Simulation summary

| compound | space group | system | theory | remark | principal component of A(¹⁷O) with the smallest absolute value [MHz] | ¹⁷O A-tensor eigenvalue of intermediate magnitude [MHz] | largest-magnitude principal value of the ¹⁷O hyperfine tensor [MHz] | core spin-polarisation contribution to A_iso(¹⁷O) [MHz] |
|---|---|---|---|---|---|---|---|---|
| α-quartz SiO2 | P3_221 | B-C pair (B_Si–C_O), charge 0, spin 1/2, about C1 symmetry, nucleus: O with 1 C at 1.38 Å and 1 Si at 1.63 Å, 1.38 Å from the atom with the most spin | HSE06 | - | 5.13 | 6.00 | -58.9 | 16.4 |
| α-Al2O3 | R-3c | Ge-for-Al substitution (Ge_Al), charge 0, spin 1/2, about C3 symmetry, nucleus: O with 3 Al at 1.85 to 1.97 Å and 1 Ge at 2.12 Å, 2.12 Å from the atom with the most spin, mean of 3 alike | HSE06 | this charge is never the stable one | -43.9 | -43.9 | -74.2 | 7.43 |
| monoclinic HfO2 | P21/c | W on Hf's site, charge 0, spin 1, about C1 symmetry, nucleus: O with 1 W at 2.13 Å and 3 Hf at 2.14 to 2.25 Å, 2.13 Å from the atom with the most spin | HSE06 | - | 0.41 | 4.23 | -5.53 | 1.30 |